Computed values

1. H₂PO₂⁻(aq), singlet; ligand, in any protonation state: hypophosphite: ωB97M-V/SMD//B3LYP-D4 with no outer waters most negative donor-atom IAO charge -1.17 e
2. stack of amorphous SiO2 on β-Ga2O3(-201), at interface 2: HISS (remark: one small model of the interface; the same calculation in HSE06 missed its lab check) valence band offset (VBM of β-Ga2O3 less that of amorphous SiO2) 0.37 eV, conduction band offset (CBM of amorphous SiO2 less that of β-Ga2O3) 2.82 eV
3. MoAl₅ (space group R3̄c), random distribution of molybdenum vacancies, 6.2 defects per 100 lattice sites, i.e. 38% of the Mo sublattice, static lattice, directionally averaged: LDA + Kubo-Greenwood on PBEsol geometries (remark: not checked against measurements) ρ_res 142 uOhm cm, residual resistivity per unit defect concentration 23 μΩ cm per % of sites
4. a-InGaZnO (In:Ga:Zn = 1:1:4), O atom (bonded to 2 In and 2 Zn; 2.84 Å from the defect) at interstitial H (charge -1; as H on metal; nearest metals In at 1.8 Å, In at 2.0 Å, Zn at 3.0 Å, Zn at 3.0 Å and Zn at 3.2 Å): LAK on r²SCAN geometries (remark: such values missed their lab check; a learned potential made the glass; usually not the lowest form at this charge; includes a lasting rearrangement of the glass) nuclear quadrupole coupling constant C_Q of ¹⁷O 2.03 MHz
5. a stack of ZrO2/SiO2 on Si(001), interface 2, the first interface of SiO2 with ZrO2: HSE06 hybrid DFT (remark: one small model of the interface; this method missed its lab check) hole barrier from the VBM of amorphous SiO₂ to the VBM of amorphous ZrO₂ (valence band offset) -0.38 eV, conduction band offset (CBO) of amorphous ZrO₂ relative to amorphous SiO₂, positive if the ZrO₂ CBM is higher -2.03 eV
6. an O vacancy near the interface of orthorhombic Hf0.5Zr0.5O2(100) on amorphous SiO2, 0.7 Å into the orthorhombic Hf0.5Zr0.5O2 from interface 1, total charge 0, reaction: the O vacancy + H2 → 2 H on its cations: r2SCAN meta-GGA (remark: one path at one site in one model; the start was held apart, and is no minimum; the H2 is bound to the site; not checked against measurements) ΔE = E_final − E_initial -2.00 eV
7. gaseous Si(CF3)Cl3, name: trichloro(trifluoromethyl)silane: ωB97X-D3(BJ) ZPE 0.552 eV, lowest harmonic vibrational frequency 43 1/cm, highest harmonic frequency ω_max 1246 1/cm
8. nitrided SiO₂ on the 4H-SiC{0001} faces, C atom (bonded to 3 Si at 1.81 to 1.85 Å; 1.6 Å from the defect's centre; 0.9 Å into the 4H-SiC from the interface at the C face (000-1) of 4H-SiC) at interstitial H (charge -1; 0.7 Å into the amorphous SiO2 from the interface at the C face (000-1) of 4H-SiC) in a stack: PBEsol ΔSCF on HSE06 geometries (remark: atoms' shifts narrowly missed their lab check; one small model of the interface; the H stays a proton, with its electrons on the stack's own atoms) C 1s binding energy minus its average over interior sites of the 4H-SiC without the defect -1.24 eV, initial-state part of ΔEB(C 1s) w.r.t. the mean EB of interior sites in 4H-SiC with the defect absent -1.29 eV, C 1s binding energy shift due to final-state effects, relative to the average inside the 4H-SiC with the defect absent 0.05 eV
9. hydroxylated (1̄11) face of monoclinic-phase HfO₂ with singly coordinated OH at 2.3 nm⁻² and bridging OH at 2.3 nm⁻², band of the rock of CH3 bonded to N (the 3rd highest in wavenumber of 3 such; 2 modes per cell) at the reacting site after the step O-H* + SiMe2(NMe2)2 → O-SiMe2(NMe2)* + HNMe2, lateral cell size 1.3 nm²: DFT (PBEsol) (remark: not checked against measurements; the product may have lower forms; rough, from few k-points) integrated IR absorption intensity per cell, summed over both in-plane polarisations 46 km/mol
10. the Σ27 (115)[1-10] symmetric tilt grain boundary in bcc W: RPBE (remark: the same calculation in r2SCAN missed its lab check) grain boundary energy 2.585 J/m2
11. a-InGaZnO (In:Ga:Zn = 2:1:2), O atom (bonded to 1 In and 2 Zn; 3.54 Å from the defect) at an O vacancy holding two H (charge +2; as one H on metal and a hydroxyl; the missing O was bonded to 2 In and 2 Zn; nearest metals In at 2.2 Å, In at 2.6 Å, Zn at 2.7 Å, Zn at 3.0 Å and In at 3.8 Å): LAK on r²SCAN geometries (remark: such values missed their lab check; a learned potential made the glass; the structure isn't a minimum in HSE06) nuclear quadrupole coupling constant C_Q of ¹⁷O 4.14 MHz
12. InGaZnO₄ (amorphous, quench rate = 3 K/ps), O atom (bonded to 2 In and 1 Ga; 2.42 Å from the defect) at interstitial H (charge +1; as a hydroxyl; nearest metals In at 2.5 Å, In at 2.7 Å, In at 2.7 Å, Zn at 2.7 Å and Ga at 2.7 Å): r2SCAN meta-GGA (remark: not checked against measurements; a learned potential made the glass; without the cell's charged background, about 0.2 eV higher per unit of positive charge; with the core hole its sign may differ) ΔEB(O 1s, initial state) with respect to the pristine-film O average -0.03 eV, O 1s binding energy shift in the initial-state approximation, relative to the same atom without the defect 0.15 eV
13. SiO2 (space group P3121), α-quartz structure, in biaxial tension in (0001), equal strains in the plane, free along its normal: r2SCAN meta-GGA strain energy at 14% biaxial strain 155.6 meV per atom, strain energy at 16% biaxial strain 210.1 meV per atom, strain energy at 18% biaxial strain 272.1 meV per atom, strain energy at 20% biaxial strain 341.2 meV per atom, strain energy at 22% biaxial strain 416.9 meV per atom, strain energy at 24% biaxial strain 499.3 meV per atom
14. elementary step CH₃CCHC* + * → CH₂CCHC* + H* on θ-CuAl₂(001) with Al termination: RPBE//rev-vdW-DF2 (remark: the surface itself rearranges) Ea from the adsorbed reactant 1.19 eV
15. clean α-Al₂O₃(0001) slab, surface Al atom (bonded to 3 O, and to O of the adsorbate; 0.5 Å above the adsorbate-free surface's top heavy atom) beside intact adsorbed CF3COOH, adsorbate coverage of 0.73 per nm²: HSE06 ΔSCF on r²SCAN+rVV10 geometries (remark: its lab check passed, but had no case like this; at best metastable, as a reacted form is lower; a bond of the surface opens) binding energy offset of the aluminum 2p3/2 photoemission peak from the substrate's own peak 0.05 eV
16. bare (110) face of molybdenum, reaction MoO2Cl2 → MoO2Cl* + Cl* at a full inhibitor layer of phenol (bound by phenol → C6H5O* + ½ H2; 2.6 per nm²), lateral cell area: 1.54 nm²: rev-vdW-DF2//r²SCAN+rVV10 (remark: not checked against measurements) reaction energy from the separated reactants to the adsorbed products -0.15 eV
17. dissociative electron capture by gaseous GeOCl₂ to give GeCl₂ + O⁻: CCSD(T)//ωB97X-D3(BJ) (remark: not checked against measurements) minimum energy thermochemically required for the reaction at 0 K 2.03 eV
18. wurtzite GaN with Ca on 16.7% of the cation sites and Hf on 16.7% of the cation sites, stress-free, one quasi-random Ga32Ca8Hf8N48 cell, lowest unconstrained path found for polarization reversal in 48 formula units: HSE06 on r²SCAN+rVV10 geometries calculated energy band gap (at the transition state) 2.8 eV
19. a-InGaZnO (In:Ga:Zn = 3:1:2), Zn atom (bonded to 4 O; 2.46 Å from the defect) at interstitial H (charge +1; as a hydroxyl; nearest metals Zn at 2.3 Å, Zn at 2.5 Å, Zn at 2.5 Å, In at 2.6 Å and In at 2.7 Å): HSE06 on r²SCAN geometries (remark: such values missed their lab check; a learned potential made the glass) C_Q(⁶⁷Zn) 17.1 MHz
20. (010) YF₃ surface, reaction Y(CH3)3* → Y vacancy + Y(CH3)3(g) at a top Y atom (originally bonded to 8 F), lateral cell area of 1.66 nm²: HSE06-D3(BJ)//r²SCAN+rVV10 (remark: not checked against measurements) ΔE_des of the etch product 4.62 eV
21. gas-phase ion-pair dissociation e⁻ + IrCl₃ → IrCl₂⁺ + Cl⁻ + e⁻: ωB97M-V//ωB97X-D3(BJ) (remark: not checked against measurements) minimum energy thermochemically required for the reaction at 0 K 8.83 eV
22. the gas-phase dissociative electron attachment e⁻ + CrOF2 → CrOF + F⁻: PBE0-D3(BJ)//ωB97X-D3(BJ) (remark: not checked against measurements) minimum energy thermochemically required for the reaction at 0 K 1.57 eV
23. CuAu-type In₀.₅Ga₀.₅As, W_Ga, atomically ordered alloy, global-minimum geometry for each charge state q: r2SCAN meta-GGA (remark: not checked against measurements) minimum principal component of the elastic dipole tensor, charge state +1, Fermi level at the valence band maximum (positive for expansion) -0.1 eV, elastic dipole tensor, middle principal component, q = +1, EF at VBM, positive if the defect expands the lattice 2.9 eV, P_max(q = +1, EF = E_VBM), largest eigenvalue of the elastic dipole tensor (positive = expansion) 2.9 eV
24. gas-phase dissociative electron attachment e⁻ + MgCp(SH) → MgCp + SH⁻: CCSD(T)//ωB97X-D3(BJ) (remark: not checked against measurements) minimum energy thermochemically required for the reaction at 0 K 1.40 eV
25. an isolated pair of neutral Zn and Hg atoms, lowest electronic state found, relative to the separate atoms: scalar-relativistic Hartree-Fock (remark: not checked against measurements) V(r = 0.8 Å) 504.6 eV, V(r = 0.9 Å) 313.4 eV, V(r = 1 Å) 200.5 eV, V(r = 1.1 Å) 130.4 eV, V(r = 1.2 Å) 84.24 eV, V(r = 1.3 Å) 54.72 eV
26. adsorbate-free Al (111) facet, O atom (in Cl3MoO; bonded to Mo) of the adsorbed product of the step MoOCl4 → MoOCl3* + Cl*, adsorbate coverage of 0.91 per nm²: RPBE ΔSCF on r²SCAN+rVV10 geometries (remark: its lab check passed, but had no case like this; the product may have lower forms) binding energy of the O 1s photoemission line (zero at the Fermi level, calibrated using one measured line) 530.02 eV
27. Ni_Al substitutional defect at the Σ7 (321)[1̄11] symmetric tilt GB in NiAl (CsCl type), areal concentration: one antisite defect in every 0.92 nm²: r2SCAN meta-GGA (remark: not checked against measurements) Rice-Wang change in reversible work of separation per antisite atom (negative if embrittling), antisite atom at its energetically preferred site on either cleaved surface 0.58 eV, change in the work of separation per unit area, antisite atom at its most stable site on either fracture surface 0.10 J/m2, fracture-surface segregation energy of an antisite atom in NiAl, from a bulk substitutional site to its most stable site on either fracture surface, negative if bound 0.06 eV
28. zinc-blende GaAs, V_As-Hᵢ, charge +1, spin 1/2, about Cs symmetry, nucleus: Ga with 4 As at 2.45 to 2.46 Å, 4.08 Å from the atom with the most spin: PBEsol on HSE06 geometries (remark: this charge is never the stable one; the isotropic part lacks core polarization) gallium-69 contact hyperfine constant 87.7 MHz, axial hyperfine coupling constant b of ⁶⁹Ga (with A∥ = a + 2b) 5.55 MHz
29. formation of RhH(CH₃)Cl(CO)₂ from RhCl(CO)₂ and CH₄ by gas-phase oxidative addition: ωB97M-V//ωB97X-D3(BJ) Eckart tunneling correction factor for the highest transition state at 100 °C 1.5, Eckart tunneling correction factor for the highest transition state at 200 °C 1.3, Eckart tunneling correction factor for the highest transition state at 300 °C 1.2, Eckart tunneling correction factor for the highest transition state at 400 °C 1.1
30. amorphous AlN, reaction Al-N + H2 → Al-H + H-N of one molecule with one Al-N bond, at the bond with the lowest transition state found: r²SCAN on r²SCAN+rVV10 geometries (remark: barely checked against measurements; a learned potential made the glass; probably about 0.2 eV too low, to judge by coupled cluster on molecules; the search is unsure in glasses with a metal; the molecule may have easier ways to react) reaction barrier measured from the molecule's most stable state beside the bond 0.31 eV
31. Si₀.₅Ge₀.₅(100) (2×1) reconstruction with one Cl on each atom of the dimers, etch step (*Ge)(*Si)SiCl2 + HCl(g) → (*Si)SiCl3 + *GeH (HCl breaking the Si-Ge back bond; once the site has reacted with 1 Cl2), lateral cell area of 1.22 nm²: HSE06-D3(BJ)//r²SCAN+rVV10 with a ωB97M-V cluster correction (remark: not checked against measurements; includes the strain of a crowded layer; one random arrangement of the alloy; other bonds change too) E(product) − E(separated reactants) 0.42 eV
32. Ir (space group Fm3̄m), freestanding 1.78-nm-thick (111)-oriented thin film, slab of 8 atomic layers, ordered O adlayer (7.8 atoms/nm²) on the top surface: r2SCAN meta-GGA adsorbate height h_O measured from the film's topmost atom 1.23 angstrom, shortest O(ads)–Ir interatomic distance 2.02 angstrom